| Formula | Symmetry | Method | Remark | Result |
|---|---|---|---|---|
| Hf2Zr2Mo3Mn5 | P-6m2 | r²SCAN | - | G 70 GPa; Young's modulus E 175 GPa |
| Cl6 Co1 Th1 | Pnna, no. 52 | HSE06+D3 | - | largest local moment 2.61 μ_B; magnetisation μ0M 0.00 T; energy by which FM order is favored over the best competing order -2 meV per magnetic atom |
| Gd1 O4 Ru1 (010) | Pc, no. 7 | r²SCAN | - | γ_surf 1.23 J m-2 |
| Al12 Na10 Ni7 O36 | C2/m, no. 12 | r²SCAN | - | G 80 GPa; Young's modulus E 199 GPa |
| Pt1 Se4 Y2 | P4_2/n, no. 86 | r2SCAN+rVV10 | - | magnetization M 0.00 μB/atom |
| CaAl2C2 | P-3m1 | diffusion Monte Carlo on cohesion (with LDA's fixed nodes) | - | DMC cohesive energy 5.18 eV atom⁻¹ |
| Be1 O5 Si2 | Aem2, no. 39 | r2SCAN+rVV10 | - | E_form -3.02 eV atom⁻¹ |
| Zr2VCrAs2 | Immm | r²SCAN | - | mass per unit volume 7.14 g/cm³; cohesion energy 5.09 eV atom⁻¹; density of states at the Fermi level 0.521 per eV per atom |
| Co1 Hf2 La1 N4 | P-3m1, no. 164 | r²SCAN | the magnetic order is undecided | magnetization M 0.00 μB/atom |
| Hg1 O11 Ta4 | Ima2, no. 46 | HSEsol | - | E_form -2.67 eV atom⁻¹ |
| Lu1 Ru2 Si2 | I4/mmm, no. 139 | r²SCAN | - | magnetization M 0.00 μB/atom |
| Bi1 O6 V3 | Pna2_1, no. 33 | r2SCAN+U+rVV10 | - | largest local moment 1.54 μ_B; magnetisation μ0M 0.00 T; energy by which FM order is favored over the best competing order -7 meV per magnetic atom |
| Co1 Cr1 P3 Pd1 Sr1 | P2_1/m, no. 11 | r²SCAN | - | E_form -0.64 eV atom⁻¹ |
| Cd8 O7 Te1 | Fm-3m, no. 225 | r²SCAN | - | G 39 GPa; Young's modulus E 106 GPa |
| Sc2CrMoN5 | P2/m | r²SCAN | the magnetic order is undecided | largest local moment 2.29 μ_B; magnetisation μ0M 0.00 T; Fermi-level spin polarization magnitude 0.00 %; energy by which FM order is favored over the best competing order -74 meV per magnetic atom |
| C1 Cl3 Cs4 N1 | Aem2, no. 39 | r²SCAN | - | mass per unit volume 3.79 g/cm³; energy above the lowest-energy combination of other phases 36 meV per atom; cohesion energy 3.73 eV atom⁻¹ |
| Bi2 O3 | Fd-3m, no. 227 | r²SCAN | - | magnetization M 0.00 μB/atom |
| La2 P4 Zn3 | P6_3/mmc, no. 194 | r2SCAN+rVV10 | - | mass per unit volume 4.92 g/cm³; energy above the lowest-energy combination of other phases 124 meV per atom; cohesion energy 3.94 eV atom⁻¹; density of states at the Fermi level 0.15 per eV per atom |
| O1 Se1 V1 | P1, no. 1 | r2SCAN+rVV10 | - | E_form -1.71 eV atom⁻¹ |
| Ca3 O4 Ti1 | R-3m, no. 166 | r2SCAN+U | - | largest local moment 1.28 μ_B; magnetisation μ0M 0.00 T; energy by which FM order is favored over the best competing order -109 meV per magnetic atom |
| B6 C8 Mg3 | P2_1/c, no. 14 | r²SCAN | - | average volume per atom 9.4 Å^3/atom |
| Bi3 In1 O6 | R-3, no. 148 | r²SCAN | - | G 32 GPa; Young's modulus E 84 GPa |
| As2TeSeS | P21/c | optB86b-vdW | - | magnetization M 0.00 μB/atom |
| Co8 Ir2 Pd9 Sn1 | P4/mmm, no. 123 | r²SCAN | - | mass per unit volume 11.74 g/cm³; energy above the lowest-energy combination of other phases 27 meV per atom; cohesion energy 4.70 eV atom⁻¹; density of states at the Fermi level 0.67 per eV per atom |